According to r²SCAN+D4, a neutral missing P atom (VP) in glaserite-type LuRb3P2O8 (42-atom cell, μ_i = μ_i(pure element)) has a defect formation enthalpy ΔH_f of 12.73 eV.